Simulation summary

1. monoclinic NbMoS4 (Cm, no. 8), free-standing 2D crystal, 1-layer slab: PBE ionization potential 6.02 eV
2. hexagonal magnesium sulphide(10-10) surface (P6_3mc, no. 186), d_slab = 3.4 Å: LDA ionization potential 6.34 eV
3. CdZnO2 (Pmc21), (010) surface, 12.1 Å film: HSE06@PBE ionization potential 6.89 eV
4. InSb, (110) film, about 9 Å thick: PBEsol ionization potential 4.62 eV
5. InGaZnO4 (R3m), (11-20) surface, 8.4 Å film: r2SCAN ionization potential 6.23 eV
6. orthorhombic indium(I) bromide (Cmcm, no. 63), free-standing 2D crystal, 3L: rev-vdW-DF2 ionization potential 4.66 eV
7. trigonal platinum(IV) sulfide (P-3m1, no. 164), free-standing 2D crystal, 2L: rev-vdW-DF2 ionization potential 5.79 eV
8. wurtzite boron phosphide(10-10) surface, d_slab = 8.3 Å: PBEsol ionization potential 5.11 eV
9. rhombohedral Mg2HgZnTe4(11-20) surface (R3m, no. 160), d_slab = 6.9 Å: RPBE ionization potential 5.26 eV
10. Cs2ZrF6 (P-3m1), (10-10) surface, 10.7 Å film: HSE06@PBE ionization potential 9.03 eV
11. MgZn3O4 (R3m), (11-20) surface, 8.1 Å film: r2SCAN ionization potential 5.81 eV
12. GeBiSbTe4, sheet: HSE06 (remark: doubtful) ionization potential 5.36 eV
13. rhombohedral ScInO3(0001) surface (R-3, no. 148), d_slab = 9.6 Å: r2SCAN ionization potential 6.54 eV
14. monoclinic GST-225(0 1 0) surface (Cm, no. 8), d_slab = 12.2 Å: r2SCAN+rVV10 ionization potential 4.71 eV
15. monoclinic ordered In0.75Ga0.25Sb(0 1 0) surface (Cm, no. 8), d_slab = 4.6 Å: vdW-DF-cx ionization potential 4.77 eV
16. orthorhombic MgZr2O5(0 0 1) surface (Cmcm, no. 63), d_slab = 15.6 Å: HSE06@PBE ionization potential 6.61 eV